crystal & space group & system & functional & remark & electron affinity χ [eV] \\
\hline
CaMnF6 & C2/m & (100) surface, 11.7 Å film & HSE06 & - & 5.51 \\
calcium metagermanate perovskite(001) surface & No. 62 & 7.9 Å thick & PBEsol & - & 4.46 \\
Cd2 F5 K1(100) surface & No. 71 & 3.5 Å thick & r2SCAN+D3(BJ)-ATM & - & 2.91 \\
Ag1 Ga1 Mg2 Se4(100) surface & No. 121 & 14.9 Å thick & HISS & - & 4.61 \\
Pd1 Se4 Sn1 & No. 10 & sheet, number of layers: 3 & TM & - & 5.13 \\
wurtzite cadmium oxide(11$\bar{2}$0) surface & - & 9.1 Å thick & LDA & - & 5.72 \\
MgSnN2 & Pna21 & (100) surface, 11.8 Å film & PBEsol & - & 4.49 \\
O5 Sc2 Sr2(010) surface & No. 12 & 8.2 Å thick & HISS & - & 1.02 \\
cesium hexafluorotitanate(110) surface & No. 225 & 6.4 Å thick & r2SCAN+D3(BJ)-ATM+SOC & - & 2.99 \\
Sr2SbBr & I41/amd & (101) surface, 11.6 Å film & r2SCAN+SOC & - & 1.45 \\
CuIrS2 & R-3m & (11-20) surface, 14.3 Å film & r2SCAN+SOC & - & 4.88 \\
Pt1 S2 Se2 Sn1 & No. 8 & sheet, number of layers: 4 & r2SCAN+D3(BJ)-ATM+SOC & doubtful & 4.62 \\